Simulation summary

Task: estimate the r2SCAN+rVV10 result for Ba8Bi5As (I-4).
Answer: ħω_p 1.51 eV, root-mean-square Fermi velocity 1.81 ×10⁵ m/s, product of resistivity and mean free path 45.2 ×10⁻¹⁶ Ω m², lowest plasma frequency ωp 1.50 eV, largest principal plasma frequency 1.52 eV and product of bulk resistivity and mean free path (ρ0λ) along the optimal axis 44.5 ×10⁻¹⁶ Ω m²